{"formula": "clean copper (111) surface", "case": "reaction [C5H4N]* + Ru(PhEt)(Et-chd) → [C5H4N]Ru(PhEt)* + Et-chd (Ru(PhEt)(Et-chd) = (1-ethyl-1,4-cyclohexadiene)(ethylbenzene)ruthenium) at a full inhibitor layer of pyridine (bound by pyridine → C5H4N* + ½ H2; 4.7 per nm²), supercell area 1.48 nm², p_gas = 10 Pa", "xc": "transition-state theory on rev-vdW-DF2//r2SCAN+rVV10", "remark": "not checked against measurements; a surface atom is drawn up, over an unknown barrier; from a constrained structure, not a true saddle; with estimated vibrations", "kB T² d ln k/dT for the reaction from the adsorbed state at 250 °C [eV]": 3.49, "decadic logarithm of the rate coefficient in s⁻¹ for reaction out of the adsorbed state at 250 °C": -17.8, "lg of the reactive collision probability at the surface at 250 °C": -32.1}
{"formula": "bare W(110)", "case": "reaction MoOCl4 → MoOCl3* + Cl* at a full inhibitor layer of aniline (bound by aniline → C6H6N* + ½ H2; 2.7 per nm²), 1.48 nm² cell, gas at 10 Pa", "xc": "transition-state theory on r2SCAN+rVV10", "remark": "not checked against measurements; with estimated vibrations", "kB T² d ln k/dT for the reaction from the adsorbed state at 400 °C [eV]": 2.86, "log₁₀ of the Arrhenius prefactor for the surface reaction starting from the adsorbed state, in s⁻¹, at 400 °C": 13.2, "decadic logarithm of the rate coefficient in s⁻¹ for reaction out of the adsorbed state at 400 °C": -8.2, "base-10 logarithm of the reverse rate coefficient in s⁻¹ at 400 °C": -11.3, "lg of the reactive collision probability at the surface at 400 °C": -1.0}
{"formula": "Ru(0001) with O adatoms occupying 25% of the hcp hollow sites in a (2×2) array", "case": "HfCl4 adsorbed on a full inhibitor layer of butanethiol (bound by BuSH → C4H9S* + ½ H2; 5.7 per nm²), supercell area 1.76 nm², p_gas = 10 Pa", "xc": "transition-state theory on optB88-vdW//r2SCAN+rVV10", "remark": "not checked against measurements; with estimated vibrations", "log10 of the equilibrium fractional coverage of the molecular (non-dissociated) precursor state at 250 °C, ignoring its reactions": -9.1}
{"formula": "TiN(111), with a full layer of O in the places of the next N, and H on one O in three", "case": "Mo(C6H6)2 adsorbed, 0.93 nm² cell", "xc": "rev-vdW-DF2//r2SCAN+rVV10", "remark": "not checked against measurements; a structure isn't fully relaxed", "non-dissociative adsorption energy (negative if bound) [eV]": -0.89}
{"formula": "amorphous MoO3 with 4.1 × 10¹⁴ OH/cm² (model of Mo native oxide)", "case": "reaction O-[C4H12NSi]* + MoO2Cl2 → O-MoOCl2(O[C4H12NSi])* at a full inhibitor layer of bis(dimethylamino)dimethylsilane (bound by SiMe2(NMe2)2 + H* → SiC4H12N* + C2H7N; 2.0 per nm²), supercell area 1.46 nm², p_gas = 10 Pa", "xc": "transition-state theory on r2SCAN+rVV10", "remark": "not checked against measurements; one patch of a glass that a learned potential made; with estimated vibrations", "log₁₀ of the Arrhenius prefactor for the surface reaction starting from the adsorbed state, in s⁻¹, at 400 °C": 13.2, "decadic logarithm of the rate coefficient in s⁻¹ for reaction out of the adsorbed state at 400 °C": 0.8}
{"formula": "a-HfO2 slab with 6.7 surface OH per nm²", "case": "reaction O-H* + LaCp3 → O-La(C5H5)2* + CpH (LaCp3 = tris(cyclopentadienyl)lanthanum), 1.19 nm² surface unit cell", "xc": "optB88-vdW//r2SCAN+rVV10", "remark": "r2SCAN+rVV10 missed its lab check on barriers; one patch of a glass that a learned potential made", "activation energy from the adsorbed state [eV]": 0.36, "ΔE‡ relative to the separated reactants [eV]": -1.31}
{"formula": "bare NiSi(010), in the setting Pnma, whose b is the shortest axis", "case": "reaction Ru(tmm)(CO)3 → Ru(tmm)(CO)2* + CO* (Ru(tmm)(CO)3 = tricarbonyl(trimethylenemethane)ruthenium) at a full inhibitor layer of butanethiol (bound by BuSH → C4H9S* + H*; 4.4 per nm²), 1.13 nm² cell, gas at 10 Pa", "xc": "transition-state theory on optB88-vdW//r2SCAN+rVV10", "remark": "not checked against measurements; the slab has a lower form; with estimated vibrations", "decadic logarithm of the rate coefficient in s⁻¹ for reaction out of the adsorbed state at 250 °C": -8.4}
{"formula": "a-Ta2O5 slab with 4.7 surface OH per nm²", "case": "MoCl5 adsorbed on a full inhibitor layer of trimethoxy(propyl)silane (bound by Si(nPr)(OMe)3 + H* → SiC5H13O2* + CH4O; 1.6 per nm²), 1.27 nm² surface unit cell", "xc": "r2SCAN+rVV10", "remark": "one patch of a glass that a learned potential made; the slab has a lower form", "shortest adsorbate–surface Cl–Ta distance (Cl of the adsorbate, Ta of the surface) [Å]": 2.67, "shortest adsorbate–surface Mo–O distance (Mo of the adsorbate, O of the surface) [Å]": 2.08, "Δz of the precursor's Mo from the undisturbed layer's top heavy atom, positive above it [Å]": -2.2, "Bader charge of the adsorbate [e]": -0.12}
{"formula": "hydroxylated rutile SnO2(110), with 4.7 terminal OH and 4.7 bridging OH per nm²", "case": "reaction Ru(tmm)(CO)3 → Ru(tmm)(CO)2* + CO (Ru(tmm)(CO)3 = tricarbonyl(trimethylenemethane)ruthenium) at a full inhibitor layer of (dimethylamino)trimethylsilane (bound by SiMe3(NMe2) + H* → SiC3H9* + C2H7N; 2.3 per nm²), less one molecule per cell,, 1.29 nm² cell, gas at 10 Pa", "xc": "transition-state theory on r2SCAN+rVV10", "remark": "not checked against measurements; an unconfirmed saddle; sensitive to the slab's thickness; with estimated vibrations", "log10 of the net turnover frequency in s⁻¹ at 150 °C, neglecting competing reactions": -13.1, "log10 of the net turnover frequency in s⁻¹ at 250 °C, neglecting competing reactions": -10.5, "log10 of the net turnover frequency in s⁻¹ at 350 °C, neglecting competing reactions": -8.8}
{"formula": "a-SiO2 slab with 4.1 surface OH per nm²", "case": "reaction O-H* + MoCl5 → O-MoCl4* + HCl at a full inhibitor layer of (dimethylamino)dimethyl(3,3,3-trifluoropropyl)silane (bound by SiMe2(C2H4CF3)(NMe2) + H* → SiC5H10F3* + C2H7N; 2.1 per nm²), less one molecule per cell,, supercell area 1.45 nm², p_gas = 10 Pa", "xc": "transition-state theory on optB88-vdW//r2SCAN+rVV10", "remark": "not checked against measurements; one patch of a glass that a learned potential made; the slab has a lower form; with estimated vibrations", "kB T² d ln k/dT for the reaction from the adsorbed state at 400 °C [eV]": 0.84, "decadic logarithm of the rate coefficient in s⁻¹ for reaction out of the adsorbed state at 400 °C": 6.9, "base-10 logarithm of the reverse rate coefficient in s⁻¹ at 400 °C": 8.3, "lg of the reactive collision probability at the surface at 400 °C": -3.1}
{"formula": "disordered RuO2 layer on Ru(0001), with 3.8 OH per nm² (a model of ruthenium's native oxide), carrying the product of O-H* + Ru(tmm)(CO)3 → O-Ru(CO)3(tmm·H)*", "case": "H2 adsorbed, 1.57 nm² surface unit cell", "xc": "rev-vdW-DF2//r2SCAN+rVV10", "remark": "not checked against measurements; its electronic state is in doubt; one patch of a glass that a learned potential made; the reference surface relaxed to a lower form", "non-dissociative adsorption energy (negative if bound) [eV]": -0.09}
{"formula": "OH-covered wurtzite CoO(0001) (5.7 bridging OH/nm²) as a model for the native oxide on Co", "case": "reaction O-H* + HfCp2Me2 → O-Hf(C5H5)Me2* + CpH (HfCp2Me2 = bis(cyclopentadienyl)dimethylhafnium), supercell area 1.40 nm², p_gas = 10 Pa", "xc": "transition-state theory on optB88-vdW//r2SCAN+rVV10", "remark": "r2SCAN+rVV10 missed its lab check on sticking probabilities; a lower path may exist; this method nearly closes the oxide's gap; with estimated vibrations", "decadic logarithm of the rate coefficient in s⁻¹ for reaction out of the adsorbed state at 250 °C": 3.9}
{"formula": "amorphous Si3N4 with 4.3 NH2 and 4.3 NH per nm²", "case": "(1,3-cyclohexadiene)(methylcyclopentadienyl)iridium adsorbed, 1.16 nm² cell", "xc": "transition-state theory on HSE06-D3(BJ)//r2SCAN+rVV10", "remark": "not checked against measurements; one patch of a glass that a learned potential made; the slab has a lower form", "Arrhenius activation energy for molecular desorption (250 °C) [eV]": 0.96, "log10(k_des/s⁻¹) for molecular desorption at 150 °C": 6.7, "log10(k_des/s⁻¹) for molecular desorption at 250 °C": 8.9, "log10(k_des/s⁻¹) for molecular desorption at 350 °C": 10.4, "log10(k_des/s⁻¹) for molecular desorption at 450 °C": 11.4}
{"formula": "amorphous WO3 with 4.1 OH per nm² (a model of tungsten's native oxide), carrying the product of O-H* + Mo(NMe2)4 → O-Mo(NMe2)3* + HNMe2", "case": "reaction Mo(NMe2)3* + H2 → MoH(NMe2)2* + HNMe2, 1.46 nm² surface unit cell", "xc": "r2SCAN+rVV10", "remark": "one patch of a glass that a learned potential made; the precursor's own reaction is doubtful", "Mo–H bond length of the newly formed bond in the product [Å]": 1.70}
{"formula": "Cu2O(100) with 5.6 bridging OH per nm² (a model of copper's native oxide), carrying the product of O-H* + MoO2Br2 → O-MoO2Br* + HBr", "case": "reaction MoO2Br* + H2 → MoHO2* + HBr, 1.43 nm² surface unit cell", "xc": "r2SCAN+rVV10", "transition-state Bader charge of the reacting Mo atom [e]": 2.44, "transition-state Bader charge of the reacting Br atom [e]": -0.45}
{"formula": "(0001)-oriented hexagonal La2O3 with a hydroxyl-terminated surface carrying 10.0 OH sites per nm²", "case": "reaction O-H* + Hf(NMe2)4 → O-Hf(NMe2)3* + HNMe2 (Hf(NMe2)4 = tetrakis(dimethylamido)hafnium) at a full inhibitor layer of butanethiol (bound by BuSH + OH* → C4H9S* + H2O; 5.8 per nm²), less one molecule per cell,, 1.20 nm² surface unit cell", "xc": "r2SCAN+rVV10", "remark": "not checked against measurements; from a constrained structure, not a true saddle; the slab has a lower form; the surface has many forms, and lower ones may exist", "ΔE‡ relative to the separated reactants [eV]": 4.25, "activation energy from the adsorbed state [eV]": 4.99, "ΔETS, inhibited minus uninhibited surface, each at its best site [eV]": 5.98}
{"formula": "clean iridium (111) surface", "case": "HfCl4 adsorbed on a full inhibitor layer of (dimethylamino)trimethylsilane (bound by SiMe3(NMe2) → SiC5H14N* + ½ H2; 1.9 per nm²), less one molecule per cell,, 1.59 nm² surface unit cell", "xc": "rev-vdW-DF2//r2SCAN+rVV10", "remark": "not checked against measurements", "non-dissociative adsorption energy (negative if bound) [eV]": -2.10}
{"formula": "Si0.5Ge0.5(100)-(2×1):H (1 H per dimer atom)", "case": "reaction Ge-H* + SiH3Cl → Ge-SiH3* + HCl, supercell area 1.22 nm², p_gas = 10 Pa", "xc": "transition-state theory on r2SCAN+rVV10", "remark": "this method missed its lab check on sticking probabilities; one random arrangement of the alloy; with estimated vibrations", "log₁₀ of the Arrhenius prefactor for the surface reaction starting from the adsorbed state, in s⁻¹, at 250 °C": 12.8, "decadic logarithm of the rate coefficient in s⁻¹ for reaction out of the adsorbed state at 250 °C": -3.3}
{"formula": "bare Co(0001)", "case": "reaction CoCp2 → Co(C5H5)* + C5H5* (CoCp2 = bis(cyclopentadienyl)cobalt) at a full inhibitor layer of butanethiol (bound by BuSH → C4H9S* + ½ H2; 6.1 per nm²), less one molecule per cell,, 1.47 nm² cell", "xc": "optB88-vdW//r2SCAN+rVV10", "remark": "not checked against measurements; a surface atom is drawn up, over an unknown barrier; from a constrained structure, not a true saddle; its electronic state is in doubt; the inhibitors move aside, over an unknown barrier", "activation energy from the adsorbed state [eV]": 4.33}
{"formula": "hydroxylated monoclinic ZrO2(-111), with 4.5 bridging OH per nm², carrying the product of Ru(C6H6)(chd) → Ru(C6H6)* + chd", "case": "reaction Ru(C6H6)* + H2 → Ru(H2)* + C6H6 (with the co-reactant's H-H bond parted), supercell area 1.33 nm², p_gas = 10 Pa", "xc": "transition-state theory on r2SCAN+rVV10", "remark": "not checked against measurements; a lower path may exist", "kB T² d ln k/dT for the reaction from the adsorbed state at 250 °C [eV]": 0.67, "log₁₀ of the Arrhenius prefactor for the surface reaction starting from the adsorbed state, in s⁻¹, at 250 °C": 11.9, "decadic logarithm of the rate coefficient in s⁻¹ for reaction out of the adsorbed state at 250 °C": 5.5, "lg of the reactive collision probability at the surface at 250 °C": -12.6}
{"formula": "a-Al2O3 slab with 7.2 surface OH per nm²", "case": "reaction Ru(dmpd)2 → Ru(dmpd)* + dmpd* (Ru(dmpd)2 = bis(2,4-dimethylpentadienyl)ruthenium), supercell area 2.22 nm², p_gas = 10 Pa", "xc": "transition-state theory on rev-vdW-DF2//r2SCAN+rVV10", "remark": "this method missed its lab check on sticking probabilities; a higher saddle may lie on the way; an approximate top, which may be no true saddle; one patch of a glass that a learned potential made; other bonds change too; the product can fall back, so it assumes a further step that takes 1 s; the slab has a lower form; with estimated vibrations", "log10 of the net turnover frequency in s⁻¹ at 150 °C, neglecting competing reactions": -32.0, "log10 of the net turnover frequency in s⁻¹ at 250 °C, neglecting competing reactions": -28.7, "log10 of the net turnover frequency in s⁻¹ at 350 °C, neglecting competing reactions": -26.5, "log10 of the net turnover frequency in s⁻¹ at 450 °C, neglecting competing reactions": -25.0}
{"formula": "clean platinum (111) surface", "case": "reaction C6H17N2Si* → CH2* + C5H15N2Si* at a full inhibitor layer of bis(dimethylamino)dimethylsilane (bound by SiMe2(NMe2)2 → SiC6H17N2* + ½ H2; 1.2 per nm²), 1.67 nm² surface unit cell", "xc": "transition-state theory on rev-vdW-DF2//r2SCAN+rVV10", "remark": "r2SCAN+rVV10 missed its lab check on layers' densities and losses; with estimated vibrations", "Arrhenius Ea of the forward reaction at 250 °C [eV]": 1.17, "log10 of the first-order rate constant of the forward reaction in s⁻¹ at 250 °C": 2.3, "lg(rf / s⁻¹) per site, reverse reaction excluded, T = 250 °C": 2.3}
{"formula": "bare cubic-phase TaN(100) with a distortion", "case": "reaction HfCl4 → HfCl3* + Cl* at a full inhibitor layer of acetic acid (bound by AcOH → C2H3O2* + ½ H2; 5.2 per nm²), supercell area 1.54 nm², p_gas = 10 Pa", "xc": "transition-state theory on r2SCAN+rVV10", "remark": "not checked against measurements; its electronic state is in doubt; the ideal slab's distortion is peculiar to this cell; the product can fall back, so it assumes a further step that takes 1 s; with estimated vibrations", "log10 of the net turnover frequency in s⁻¹ at 150 °C, neglecting competing reactions": -28.2, "log10 of the net turnover frequency in s⁻¹ at 250 °C, neglecting competing reactions": -25.5, "log10 of the net turnover frequency in s⁻¹ at 350 °C, neglecting competing reactions": -23.6}